compound, space group, system, method, remark, result
Ca3 Ge1 O5, P-43m, -, rSCAN, -, average volume per atom 14.4 Å^3/atom
SnAu2Cl8, P-1, -, LMBJ, doubtful, hole conductivity effective mass (directional harmonic mean) 3.810 m_e
Ca2 Mn1 Se3, Cmcm, opposite spins on successive (001) layers, BLYP, -, computed bandgap energy 1.20 eV
Ge1 Se4 Sn3, R3m, -, PET-MAD-S 1.6 (machine-learned potential), -, ΔE_f -0.36 eV per atom